At the r²SCAN level, Ni2SnSb in No. 187 ((11-20) biaxial strain, ε = +2.25%) shows a reflectance at 589 nm of 54.05 %, a n at 589 nm of 2.511, an imaginary part of the refractive index at 589 nm of 3.087, a n at 193 nm of 1.099 and an imaginary part of the refractive index at 193 nm of 2.129. According to SevenNet-l3i5+D3(BJ) (machine-learned potential), KAlZr2O6 in No. 47 (remark: without LO-TO splitting) has a top zone-centre optical mode of 895 1/cm.